First-principles data

* Ge5HfN8 [I-4]: rev-vdW-DF2 E_f -0.3 eV per atom
* tetragonal chromium monoboride [I4_1/amd]: revTPSS E_f -0.6 eV per atom; vs experiment: CrB (Cmcm): formation enthalpy -75.3 kJ/mol (298.15 K)
* HfNbCN [P3m1]: DFT-PBEsol E_f -1.2 eV per atom
* AuCu5I6 [P3m1]: SevenNet-0 (machine-learned potential) E_f -0.2 eV per atom
* InScO3 [R32]: MACE-MPA-0 (machine-learned potential) E_f -2.7 eV per atom
* niobium diarsenide [I4/mmm]: DFT-PBE E_f -0.4 eV per atom
* Ca2ZnGe3H2 [Pm]: DFT-PBEsol (remark: doubtful: it includes the strain energy of another functional's geometry) E_f -0.4 eV per atom
* NiNbSe4, nanosheet: DFT-PBE (remark: doubtful: it includes the strain energy of another functional's geometry) E_f -0.4 eV per atom